Task: estimate the LDA result for CdHgSeTe in P3m1 (+4.5% shear strain between [0001] and [11-20]).
Answer: total energy per atom referenced to zero strain 2.295 meV atom⁻¹ and shearing stress 0.535 GPa

Task: estimate the PET-OMat-S (machine-learned potential) result for ScZnInO4 in R3m (+0.5% biaxial strain in the (0001) plane).
Answer: total energy per atom referenced to zero strain 0.642 meV atom⁻¹ and ⟨σ_∥⟩ (tension positive) 1.506 GPa

Q: What does MACE-MPA-0 (machine-learned potential) give for CaF2 in Fm-3m ([001] axis strained uniaxially by -1%)?
A: The total energy per atom referenced to zero strain is 0.550 meV atom⁻¹ and the uniaxial stress σ (positive in tension) is -1.255 GPa.

Q: What does MACE-MPA-0 (machine-learned potential) give for Pb2TiRuO6 in Pmm2 ((001) biaxial strain, ε_∥ = +1.6%, ε_⊥ = 0)?
A: The total energy per atom referenced to zero strain is 5.374 meV atom⁻¹ and the ⟨σ_∥⟩ (tension positive) is 3.978 GPa.

Q: What does MACE-MPA-0+D3(BJ) (machine-learned potential) give for Y4AsO4Cl in P2/m (+1% [010] uniaxial strain, lateral dimensions fixed)?
A: The total energy per atom referenced to zero strain is 0.795 meV atom⁻¹ and the uniaxial stress σ (positive in tension) is 1.467 GPa.

Q: What does PET-OMAD-S (machine-learned potential) give for Cs2ClBr in P4/mmm (+2.4% biaxial strain in the (001) plane)?
A: The total energy per atom referenced to zero strain is 4.573 meV atom⁻¹ and the ⟨σ_∥⟩ (tension positive) is 0.828 GPa.

Task: estimate the PBEsol result for α-B in R-3m ([1-100] axis strained uniaxially by -0.75%).
Answer: total energy per atom referenced to zero strain 0.752 meV atom⁻¹ and uniaxial stress σ (positive in tension) -3.336 GPa

Q: What does r²SCAN give for SnSiO4 in Pc (+2% biaxial strain in the (001) plane)?
A: The total energy per atom referenced to zero strain is 2.004 meV atom⁻¹ and the ⟨σ_∥⟩ (tension positive) is 1.387 GPa.

Q: What does PBEsol give for Al2PSb in P3m1 ([11-20] axis strained uniaxially by -1%)?
A: The total energy per atom referenced to zero strain is 0.761 meV atom⁻¹ and the uniaxial stress σ (positive in tension) is -0.971 GPa.

Task: estimate the rev-vdW-DF2 result for W3MoS2Se6 in P3m1 (-3% [1-100] uniaxial strain, lateral dimensions fixed).
Answer: total energy per atom referenced to zero strain 12.01 meV atom⁻¹ and uniaxial stress σ (positive in tension) -6.549 GPa

Q: What does PBEsol give for t-HfO2 (biaxial ε_∥ = -1.5%, (001) plane)?
A: The total energy per atom referenced to zero strain is 10.02 meV atom⁻¹ and the ⟨σ_∥⟩ (tension positive) is -9.716 GPa.

Task: estimate the PBE result for CdZnO2 in P3m1 (biaxial ε_∥ = +0.75%, (0001) plane).
Answer: total energy per atom referenced to zero strain 0.628 meV atom⁻¹ and ⟨σ_∥⟩ (tension positive) 1.020 GPa

Task: estimate the MACE-MPA-0 (machine-learned potential) result for WMoN2 in Cc (-1% biaxial strain in the (001) plane) (remark: doubtful).
Answer: total energy per atom referenced to zero strain 6.013 meV atom⁻¹ and ⟨σ_∥⟩ (tension positive) -9.992 GPa

Task: estimate the PET-OMat-S (machine-learned potential) result for Mn2PtNi5 in P4/mmm ([100] axis strained uniaxially by -3%).
Answer: total energy per atom referenced to zero strain 4.931 meV atom⁻¹ and uniaxial stress σ (positive in tension) -4.255 GPa

Task: estimate the SevenNet-0+D3(BJ) (machine-learned potential) result for Ba2BiTaO6 in R-3 (-0.8% biaxial strain in the (0001) plane).
Answer: total energy per atom referenced to zero strain 1.304 meV atom⁻¹ and ⟨σ_∥⟩ (tension positive) -1.624 GPa

Q: What does PBEsol give for Sr2AlTaO6 in P4/mmm ([100] axis strained uniaxially by -1%)?
A: The total energy per atom referenced to zero strain is 1.421 meV atom⁻¹ and the uniaxial stress σ (positive in tension) is -3.561 GPa.